Calculated properties

DFT (r2SCAN) run on rhombohedral LaCuO3, [11-20] axis strained uniaxially by +1% finished: mean transverse strain = -0.373 %
DFT (PBEsol) run on TaNb2Co8Al (R3m), +0.5% uniaxial strain along [0001] finished: mean transverse strain = -0.135 %
DFT (r2SCAN) run on Hg3SSe2 (P3m1, no. 156), [0001] axis strained uniaxially by +1% finished: mean transverse strain = -0.324 %
DFT (PBEsol) run on UPtSn (P-62m, no. 189), [1-100] axis strained uniaxially by +0.5% finished: mean transverse strain = -0.183 %